Simulation summary

HSE run on tetragonal WCu₂In (space group P4/mmm), fixed WIr₂In cell finished: density of states within about 0.2 eV of the Fermi level = 0.285 states/eV per atom, mean Fermi velocity = 7.315 10⁵ m/s
r²SCAN run on orthorhombic FeNi₃B₂ (space group Fmm2) (remark: not the ground state) finished: density of states within about 0.2 eV of the Fermi level = 0.618 states/eV per atom, spin polarisation near the Fermi level = -45.63 %, largest spin moment on one atom = 2.611 μB
WC run on cubic Sc₂CdGa (space group Fm3̄m) finished: density of states within about 0.2 eV of the Fermi level = 0.814 states/eV per atom, mean Fermi velocity = 2.670 10⁵ m/s
GGA-PBEsol run on tetragonal Pt₄NiAu (space group P4/mmm) finished: density of states within about 0.2 eV of the Fermi level = 1.267 states/eV per atom, spin polarisation near the Fermi level = -9.47 %, shear modulus (Hill average) = 67.77 GPa, Young's modulus (Hill average) = 186.6 GPa, elastic constant C11 = 384.3 GPa, elastic constant C12 = 174.6 GPa
r²SCAN run on tetragonal W₂B (space group I4/mcm), (110) in-plane biaxial strain of +1.5%, no out-of-plane cell relaxation finished: density of states within about 0.2 eV of the Fermi level = 0.538 states/eV per atom, energy relative to the unstrained cell = 13.35 meV/atom, mean in-plane stress, positive in tension = 11.27 GPa
GGA-PBEsol run on rhombohedral CaAu₄Sb₂ (space group R3̄m) finished: density of states within about 0.2 eV of the Fermi level = 0.210 states/eV per atom, elastic constant C11 = 109.9 GPa, elastic constant C12 = 99.80 GPa, elastic constant C13 = 34.20 GPa, elastic constant C33 = 68.92 GPa, elastic constant C44 = -0.98 GPa
HSE run on γ-MoC (space group P6̄m2) finished: density of states within about 0.2 eV of the Fermi level = 0.155 states/eV per atom, mean Fermi velocity = 6.369 10⁵ m/s
HSE12s run on rhombohedral Au₂SnSb (space group R3̄m), -0.75% (112̄0) biaxial strain finished: density of states within about 0.2 eV of the Fermi level = 0.398 states/eV per atom, mean Fermi velocity = 11.08 10⁵ m/s, energy relative to the unstrained cell = 0.576 meV/atom, mean in-plane stress, positive in tension = -0.679 GPa